Calculated properties

According to r2SCAN with semicore states, an O atom (bonded to 1 Ga and 3 Zn at 1.86 to 2.08 Å) in amorphous In-Ga-Zn oxide (In:Ga:Zn = 1:1:4) (defect-free, quenched sample 4) (remark: such values missed their lab check; a learned potential made the glass) has a ¹⁷O quadrupolar coupling constant C_Q of -2.88 MHz.

At the DFT (r2SCAN) level, an O atom (bonded to 1 In, 1 Ga and 2 Zn; 2.84 Å from the defect) at an O vacancy holding one H (charge +1; as H on metal; the missing O was bonded to 1 Ga and 2 Zn; nearest metals Ga at 1.8 Å, Zn at 2.0 Å, Zn at 2.5 Å, Zn at 3.5 Å and Zn at 3.7 Å) in a-InGaZnO (In:Ga:Zn = 1:1:2) (remark: such values missed their lab check; a learned potential made the glass) shows a ¹⁷O quadrupolar coupling constant C_Q of -3.08 MHz and an asymmetry parameter of the nuclear quadrupole interaction of 0.17.

According to HSE06 on r2SCAN geometries, an O atom (bonded to 3 Ga; 3.59 Å from the defect) at an O vacancy holding two H (charge 0; as two H on metals; the missing O was bonded to 3 Ga; nearest metals Ga at 1.8 Å, Ga at 1.8 Å, Ga at 2.5 Å, Ga at 3.1 Å and Ga at 3.5 Å) in Ga₂O₃ in the amorphous phase (remark: such values missed their lab check; a learned potential made the glass) has a ¹⁷O quadrupolar coupling constant C_Q of 5.25 MHz.

According to HSE06 on r2SCAN geometries, an O atom (bonded to 2 In and 1 Zn; 3.77 Å from the defect) at interstitial H (charge +1; as a hydroxyl; nearest metals Zn at 2.2 Å, In at 2.5 Å, In at 2.6 Å, Ga at 2.6 Å and In at 2.7 Å) in amorphous InGaZnO4 (remark: such values missed their lab check; a learned potential made the glass) has a ¹⁷O quadrupolar coupling constant C_Q of 3.58 MHz.

At the LAK on r2SCAN geometries level, an O atom (bonded to 3 In and 1 Ga; 2.56 Å from the defect) at an O vacancy holding one H (charge +1; as H on metal; the missing O was bonded to 3 In and 1 Ga; nearest metals Ga at 1.9 Å, In at 2.2 Å, In at 2.4 Å, In at 2.5 Å and Ga at 3.4 Å) in a-InGaZnO (In:Ga:Zn = 2:1:2) (remark: such values missed their lab check; a learned potential made the glass) shows a ¹⁷O quadrupolar coupling constant C_Q of -1.85 MHz.

At the LAK on r2SCAN geometries level, an O atom (bonded to 4 In at 2.14 to 2.21 Å) in a-InGaZnO (In:Ga:Zn = 3:1:1) (pristine, quenched model 4) (remark: such values missed their lab check; a learned potential made the glass) shows a ¹⁷O quadrupolar coupling constant C_Q of 2.14 MHz.

At the LAK on r2SCAN geometries level, an O atom (bonded to 3 In and 1 Zn; 3.88 Å from the defect) at an O vacancy holding two H (charge +2; as one H on metal and a hydroxyl; the missing O was bonded to 4 In and 1 Zn; nearest metals Zn at 2.0 Å, In at 2.3 Å, In at 2.6 Å, In at 2.7 Å and In at 2.8 Å) in amorphous In-Zn-O with In:Zn = 5:1 (remark: such values missed their lab check; a learned potential made the glass) shows a ¹⁷O quadrupolar coupling constant C_Q of -1.66 MHz.

According to HSE06 on r2SCAN geometries, an O atom (bonded to 3 In; 2.57 Å from the defect) at interstitial H (charge -1; as a hydroxyl; nearest metals In at 2.6 Å, In at 2.8 Å, In at 2.8 Å, In at 2.9 Å and Ga at 3.0 Å) in amorphous In-Ga-O with In:Ga = 3:1 (remark: such values missed their lab check; a learned potential made the glass; the structure isn't a minimum in HSE06; it may ionize in a larger cell; metals trap two of the electrons, and in HSE06 such forms are almost never as stable as charge +1; includes a lasting rearrangement of the glass) has a ¹⁷O quadrupolar coupling constant C_Q of 5.52 MHz.

At the LAK on r2SCAN geometries level, an O atom (bonded to 2 In, 1 Ga and 1 Zn at 1.87 to 2.48 Å) in a-InGaZnO (In:Ga:Zn = 1:2:1) (pristine, quenched model 4) (remark: such values missed their lab check; a learned potential made the glass; the sign means little, as η is near 1) shows a ¹⁷O quadrupolar coupling constant C_Q of 2.65 MHz.

According to DFT (r2SCAN), an O atom (bonded to 1 In and 3 Zn; 3.87 Å from the defect) at interstitial H (charge +1; as a hydroxyl; nearest metals Zn at 2.2 Å, Zn at 2.4 Å, Zn at 2.4 Å, Ga at 2.6 Å and Zn at 2.8 Å) in a-InGaZnO (In:Ga:Zn = 1:3:6) (remark: such values missed their lab check; a learned potential made the glass; includes a lasting rearrangement of the glass) has a ¹⁷O quadrupolar coupling constant C_Q of 2.70 MHz and an asymmetry parameter of the nuclear quadrupole interaction of 0.56.

According to LAK on r2SCAN geometries, an O atom (bonded to 3 In and 1 Zn; 2.43 Å from the defect) at interstitial H (charge -1; as H on metal; nearest metals In at 1.8 Å, In at 2.0 Å, In at 2.8 Å, In at 3.0 Å and In at 3.4 Å) in a-InGaZnO (In:Ga:Zn = 3:1:2) (remark: such values missed their lab check; a learned potential made the glass; usually not the lowest form at this charge; includes a lasting rearrangement of the glass) has a ¹⁷O quadrupolar coupling constant C_Q of -1.37 MHz.

According to DFT (r2SCAN), an O atom (bonded to 1 In, 2 Ga and 1 Zn; 2.75 Å from the defect) at an O vacancy (charge 0; the missing O was bonded to 2 In and 1 Ga; nearest metals Ga at 1.6 Å, In at 1.9 Å, In at 2.6 Å, Zn at 2.7 Å and Zn at 2.9 Å) in a-InGaZnO (In:Ga:Zn = 2:1:1) (remark: such values missed their lab check; a learned potential made the glass) has a ¹⁷O quadrupolar coupling constant C_Q of -3.12 MHz and an asymmetry parameter of the nuclear quadrupole interaction of 0.38.

At the LAK on r2SCAN geometries level, an O atom (bonded to 4 In; 2.71 Å from the defect) at an O vacancy holding one H (charge +1; as H on metal; the missing O was bonded to 4 In; nearest metals In at 2.1 Å, In at 2.2 Å, In at 2.3 Å, In at 2.6 Å and In at 3.5 Å) in a-InGaZnO (In:Ga:Zn = 10:1:1) (remark: such values missed their lab check; a learned potential made the glass) shows a ¹⁷O quadrupolar coupling constant C_Q of -1.18 MHz.

At the HSE06 on r2SCAN geometries level, an O atom (bonded to 4 Zn; 3.13 Å from the defect) at an O vacancy (charge +2; the missing O was bonded to 2 Ga and 2 Zn; nearest metals Ga at 2.5 Å, Zn at 2.6 Å, Zn at 3.0 Å, Ga at 3.1 Å and Zn at 3.1 Å) in amorphous Ga-Zn oxide (Ga:Zn = 1:1) (remark: such values missed their lab check; a learned potential made the glass) shows a ¹⁷O quadrupolar coupling constant C_Q of 2.01 MHz.

At the DFT (r2SCAN) level, an O atom (bonded to 3 In; 2.91 Å from the defect) at an O vacancy (charge +2; the missing O was bonded to 4 In; nearest metals In at 2.2 Å, In at 2.4 Å, In at 2.4 Å, In at 2.7 Å and In at 4.0 Å) in In₂O₃ in the amorphous phase (remark: such values missed their lab check; a learned potential made the glass) shows a ¹⁷O quadrupolar coupling constant C_Q of 6.35 MHz and an asymmetry parameter of the nuclear quadrupole interaction of 0.70.

According to DFT (r2SCAN), an O atom (bonded to 3 Ga; 3.64 Å from the defect) at an O vacancy holding one H (charge -1; as H on metal; the missing O was bonded to 1 In, 2 Ga and 1 Zn; nearest metals Zn at 1.5 Å, Ga at 1.8 Å, Ga at 2.1 Å, Zn at 2.6 Å and In at 3.6 Å) in a-InGaZnO (In:Ga:Zn = 2:3:1) (remark: such values missed their lab check; a learned potential made the glass; metals trap two of the electrons, and in HSE06 such forms are almost never as stable as charge +1) has a ¹⁷O quadrupolar coupling constant C_Q of 5.04 MHz and an asymmetry parameter of the nuclear quadrupole interaction of 0.88.

At the LAK on r2SCAN geometries level, an O atom (bonded to 4 In; 2.64 Å from the defect) at an O vacancy holding two H (charge 0; as two H on metals; the missing O was bonded to 3 In and 1 Zn; nearest metals Zn at 1.9 Å, In at 2.1 Å, In at 2.2 Å, In at 2.7 Å and Zn at 3.2 Å) in amorphous In-Zn oxide (In:Zn = 1:1) (remark: such values missed their lab check; a learned potential made the glass; the sign means little, as η is near 1) shows a ¹⁷O quadrupolar coupling constant C_Q of 1.31 MHz.

According to LAK on r2SCAN geometries, an O atom (bonded to 2 In and 2 Zn; to 3 In and 2 Zn without the defect; 2.69 Å from the defect) at an O vacancy (charge +2; the missing O was bonded to 1 In and 2 Zn; nearest metals Zn at 2.2 Å, Zn at 2.3 Å, In at 2.4 Å, Zn at 3.1 Å and In at 3.1 Å) in amorphous In-Ga-Zn oxide (In:Ga:Zn = 2:1:3) (remark: such values missed their lab check; a learned potential made the glass) has a ¹⁷O quadrupolar coupling constant C_Q of -2.22 MHz.

At the DFT (r2SCAN) level, an O atom (bonded to 1 In and 3 Zn; 2.78 Å from the defect) at an O vacancy (charge +2; the missing O was bonded to 4 Zn; nearest metals Zn at 2.0 Å, Zn at 2.4 Å, Zn at 2.4 Å, Zn at 2.5 Å and Zn at 3.2 Å) in amorphous In-Zn-O with In:Zn = 1:5 (remark: such values missed their lab check; a learned potential made the glass; includes a lasting rearrangement of the glass) shows a ¹⁷O quadrupolar coupling constant C_Q of -2.32 MHz and an asymmetry parameter of the nuclear quadrupole interaction of 0.61.

According to LAK on r2SCAN geometries, an O atom (bonded to 2 Ga and 1 Zn; 3.80 Å from the defect) at interstitial H (charge -1; as H on metal; nearest metals Zn at 1.9 Å, In at 1.9 Å, Ga at 2.6 Å, In at 2.8 Å and Zn at 2.8 Å) in a-InGaZnO (In:Ga:Zn = 1:3:2) (remark: such values missed their lab check; a learned potential made the glass; usually not the lowest form at this charge; includes a lasting rearrangement of the glass) has a ¹⁷O quadrupolar coupling constant C_Q of 4.03 MHz.

At the HSE06 on r2SCAN geometries level, an O atom (bonded to 2 In and 2 Ga; 2.74 Å from the defect) at interstitial H (charge -1; as a hydroxyl; nearest metals Ga at 2.5 Å, In at 2.6 Å, Ga at 2.6 Å, In at 2.8 Å and Ga at 2.9 Å) in amorphous In-Ga oxide (In:Ga = 1:2) (remark: such values missed their lab check; a learned potential made the glass; metals trap two of the electrons, and in HSE06 such forms are almost never as stable as charge +1; includes a lasting rearrangement of the glass) shows a ¹⁷O quadrupolar coupling constant C_Q of 3.51 MHz.

At the DFT (r2SCAN) level, an O atom (bonded to 2 In and 1 Ga at 1.84 to 2.22 Å) in a-InGaZnO (In:Ga:Zn = 2:2:1) (pristine, quenched model 6) (remark: such values missed their lab check; a learned potential made the glass) shows a ¹⁷O quadrupolar coupling constant C_Q of 5.01 MHz and an asymmetry parameter of the nuclear quadrupole interaction of 0.16.

According to LAK on r2SCAN geometries, an O atom (bonded to 3 In and 1 Zn; 3.87 Å from the defect) at an O vacancy holding two H (charge +2; as one H on metal and a hydroxyl; the missing O was bonded to 3 In and 1 Ga; nearest metals In at 2.2 Å, In at 2.2 Å, In at 2.3 Å, Ga at 2.4 Å and In at 3.1 Å) in a-InGaZnO (In:Ga:Zn = 4:1:1) (remark: such values missed their lab check; a learned potential made the glass) has a ¹⁷O quadrupolar coupling constant C_Q of 1.41 MHz.

At the DFT (r2SCAN) level, an O atom (bonded to 2 In and 2 Zn; 3.75 Å from the defect) at interstitial H (charge -1; as a hydroxyl; nearest metals Ga at 2.4 Å, Zn at 2.5 Å, Ga at 2.8 Å, Ga at 2.9 Å and In at 3.0 Å) in a-InGaZnO (In:Ga:Zn = 4:2:3) (remark: such values missed their lab check; a learned potential made the glass; it may ionize in a larger cell; metals trap two of the electrons, and in HSE06 such forms are almost never as stable as charge +1; includes a lasting rearrangement of the glass) shows a ¹⁷O quadrupolar coupling constant C_Q of 2.34 MHz and an asymmetry parameter of the nuclear quadrupole interaction of 0.38.